wurtzite Al0.67Sc0.33N with Ga on 16.7% of the cation sites, (0001) film at +1% biaxial strain, one quasi-random Al24Sc16Ga8N48 cell, lowest unconstrained path found for polarization reversal in 48 formula units by r²SCAN (remark: not checked against measurements) -> polarisation switching barrier 66.8 meV per formula unit
wurtzite Al₀.₇₅Sc₀.₂₅N with 2.08% Zn and 2.08% Si on the cation sublattice, stress-free, one quasi-random Al34Sc12SiZnN48 cell, uniform polarization reversal through the layered hexagonal structure by HSE06 on r2SCAN+rVV10 geometries (remark: not checked against measurements) -> polarisation switching barrier 125.7 meV per formula unit
polar orthorhombic ZrO₂ (space group 29) with a cation-site Ti fraction of 6.25%, (111) film at +1% biaxial strain, one quasi-random Zr30Ti2O64 cell, uniform polarization reversal with oxygen crossing the cation planes, through Pbcm by r²SCAN (remark: not checked against measurements) -> polarisation switching barrier 147.6 meV per formula unit, end-point energy difference of the switching path (final minus initial) at fixed dopant arrangement 3.2 meV per formula unit, spontaneous polarization P_s (half the switched charge along c) 73.7 μC/cm2
Al-substituted polar orthorhombic HfO₂ with Al on 6.25% of cation sites and 1.56% of the O sites vacant to compensate it, (001) film at -3% biaxial strain, one quasi-random Hf30Al2O63 cell, uniform polarization reversal with the polar and spacer layers swapping roles by r2SCAN+rVV10 (remark: not checked against measurements) -> polarisation switching barrier 73.7 meV per formula unit, end-point energy difference of the switching path (final minus initial) at fixed dopant arrangement 35.8 meV per formula unit, spontaneous polarization P_s (half the switched charge along c) 54.1 μC/cm2
polar orthorhombic (Pca21) ZrO2 with Ca on 3.12% of the cation sites and compensating vacancies on 1.56% of the O sites, (001) film at -2% biaxial strain, one quasi-random Zr31CaO63 cell, lowest unconstrained path found for polarization reversal in 32 formula units by r2SCAN+rVV10 (remark: not checked against measurements) -> polarisation switching barrier 25.9 meV per formula unit
Y-doped wurtzite GaN with Y on 50% of cation sites, stress-free, one quasi-random Ga24Y24N48 cell, lowest unconstrained path found for polarization reversal in 48 formula units by r2SCAN+rVV10 (remark: not checked against measurements) -> polarisation switching barrier 38.8 meV per formula unit
Y-substituted polar orthorhombic Hf₀.₅Zr₀.₅O₂ with Y on 6.25% of cation sites and 1.56% of the O sites vacant to compensate it, (111) film at +1% biaxial strain, one quasi-random Hf15Zr15Y2O63 cell, lowest unconstrained path found for polarization reversal in 32 formula units by GGA-PBEsol (remark: not checked against measurements) -> polarisation switching barrier 31.1 meV per formula unit
Y-doped wurtzite AlN with Y on 4.17% of cation sites, stress-free, one quasi-random Al46Y2N48 cell, uniform polarization reversal through the layered hexagonal structure by r²SCAN (remark: not checked against measurements) -> polarisation switching barrier 233.8 meV per formula unit, end-point energy difference of the switching path (final minus initial) at fixed dopant arrangement 0.0 meV per formula unit
Sr-substituted polar orthorhombic HfO₂ with Sr on 3.12% of cation sites and 1.56% of the O sites vacant to compensate it, (001) film at -2% biaxial strain, one quasi-random Hf31SrO63 cell, uniform polarization reversal with the polar and spacer layers swapping roles by GGA-PBEsol (remark: not checked against measurements) -> polarisation switching barrier 80.1 meV per formula unit, end-point energy difference of the switching path (final minus initial) at fixed dopant arrangement 27.3 meV per formula unit, spontaneous polarization P_s (half the switched charge along c) 55.7 μC/cm2
Mg-substituted polar orthorhombic ZrO₂ with Mg on 3.12% of cation sites and 1.56% of the O sites vacant to compensate it, (111) film at +1% biaxial strain, one quasi-random Zr31MgO63 cell, uniform polarization reversal through the tetragonal structure by r²SCAN (remark: not checked against measurements) -> polarisation switching barrier 26.5 meV per formula unit, end-point energy difference of the switching path (final minus initial) at fixed dopant arrangement 7.1 meV per formula unit, spontaneous polarization P_s (half the switched charge along c) 44.6 μC/cm2
yttrium- and gadolinium-doped Pca2_1 HfO₂ with the two dopants on 3.12% and 3.12% of the cation sites respectively and 1.56% of the O sites vacant for charge compensation, stress-free, one quasi-random Hf30YGdO63 cell, lowest unconstrained path found for polarization reversal in 32 formula units by r²SCAN (remark: not checked against measurements) -> polarisation switching barrier 56.2 meV per formula unit
ZrO₂:(Ta,N) in the polar Pca2₁ phase, 12.5% cation-site Ta and 6.25% anion-site N, stress-free, one quasi-random Zr28Ta4O60N4 cell, uniform polarization reversal with the polar and spacer layers swapping roles by r2SCAN+rVV10 (remark: not checked against measurements; the band's highest image may be no saddle; another path to the same state is lower) -> polarisation switching barrier 91.7 meV per formula unit